Calculated properties

| compound | system | method | remark | reaction energy of the ligand's uptake [eV] |
|---|---|---|---|---|
| fluorinated α-Al2O3(0001), with 10.2 F per nm² | reaction Al(hfac)2* + F* + Hhfac(g) → Al(hfac)3* + HF(g) at a top Al atom (originally bonded to 3 F and 3 O), in a rebuilt form of the surface, 1.37 nm² cell | rev-vdW-DF2//r2SCAN+rVV10 | not checked against measurements; a state may be metastable; crowded by its periodic images; the starting site has a lower form; the surface has many rebuilt forms, and lower ones may exist | 0.80 |